Computed values

At the DFT-PBEsol level, MgHg3SeSTe2 (No. 6) shows a lowest optical-branch frequency at the BZ center (negative for an imaginary mode) of 13.83 cm-1.
At the DFT (r2SCAN) level, CoPdAgIn (No. 47) (sheared by +3% between the [001] and [010] axes) shows a lowest optical-branch frequency at the BZ center (negative for an imaginary mode) of 92.75 cm-1.
At the HISS+SOC level, Cu3Au-type Pt3Pb shows a lowest optical-branch frequency at the BZ center (negative for an imaginary mode) of 88.14 cm-1.
At the DFT (r2SCAN) level, Ga4AlAs2Sb3 (No. 44) shows a lowest optical-branch frequency at the BZ center (negative for an imaginary mode) of 54.05 cm-1, a lattice thermal conductivity at room temperature, averaged over x, y and z of 21.15 W m-1 K-1 and an isotropic average of the lattice thermal conductivity tensor at room temperature in the absence of isotopic disorder of 21.49 W m-1 K-1.
According to PET-OMAD-S (machine-learned potential), HfTiZnIn (No. 99) ((001)-plane biaxial strain: -1.2%) has a lowest optical-branch frequency at the BZ center (negative for an imaginary mode) of 93.70 cm-1.
According to DFT (r2SCAN), Cd2HgSSe2 (No. 156) has a lowest optical-branch frequency at the BZ center (negative for an imaginary mode) of 22.96 cm-1.
According to PET-OMAD-S (machine-learned potential), BaCu2HfSe4 (No. 23) has a lowest optical-branch frequency at the BZ center (negative for an imaginary mode) of -42.37 cm-1.
According to r²SCAN+D4, Na2Bi2O2SSe (P4mm) (-1.5% uniaxial strain along [001]) has a lowest optical-branch frequency at the BZ center (negative for an imaginary mode) of -36.31 cm-1, a relative permittivity εr (electronic contribution, averaged over directions) of 7.269 and a direction-averaged n(0) of 2.696.